r²SCAN+rVV10 predicts that the reaction Si-H* + AlMe2Cl → Si-Me* + AlHMeCl (ligand's swap with surface hydrogen) on Si(100)-(2×1), with one H on each dimer atom (1.18 nm² cell) has a new Si-C bond length in the product of 1.88 Å.
DD-r²SCAN gives a defect pair of C on the O site and Sn on the Hf site (C<sub>O</sub>–Sn<sub>Hf</sub>) in monoclinic HfO<sub>2</sub> (space group P2<sub>1</sub>/c) (on the O site with 4 Hf neighbours at a mean 2.20 Å, net spin 2 μB at charge 0 and 1 μB at charge -1, in a metastable form at charge 0) (remark: one charge is never the lowest (negative U); such values missed their lab check) a photoluminescence linewidth at 0 K for recombination of a conduction-band electron with the defect in charge state 0 of 0.51 eV.
hybrid DFT (HSE06) gives the oxygen vacancy after N addition in the near-interface region of Al<sub>2</sub>O<sub>3</sub> (amorphous) on In<sub>2</sub>O<sub>3</sub>(001) (bixbyite) (7.3 Å into the bixbyite In2O3 from interface 1) (remark: one site in one model; the defect moves or rebonds away from this site; an unsure charge correction; this method missed its lab check) an E<sub>V</sub>-referenced ε(+5/+4) of bixbyite In<sub>2</sub>O<sub>3</sub> of 0.70 eV and an E<sub>V</sub>-referenced ε(+4/+2) of bixbyite In<sub>2</sub>O<sub>3</sub> of 1.45 eV.
DD-PBE0 on HSE06 geometries gives a defect pair of N on the P site and a P monovacancy (N<sub>P</sub>–V<sub>P</sub>) in zinc-blende GaP (space group F-43m) (charge 0, spin 1/2, about C1 symmetry, nucleus: P with 4 Ga at 2.35 to 2.38 Å, 6.16 Å from the atom with the most spin) (remark: this charge is never the stable one) a local spin population from Voronoi analysis of 0.024 electrons.